Formula & Symmetry & System & Method & Result \\
\hline
antiperovskite Sr$_3$SnO & - & uniaxial [110] strain of -1% & PET-MAD-S 1.6 (machine-learned potential) & mean atomic volume 27.2 Å³/atom \\
Mn$_2$Ir$_2$SnSi & Pmn2$_1$, #31 & biaxially strained by -1% in the (001) plane & PET-OMat-S (machine-learned potential) & strain energy 0.816 meV per atom; average of the two in-plane principal stresses (tension taken as positive) -0.870 GPa \\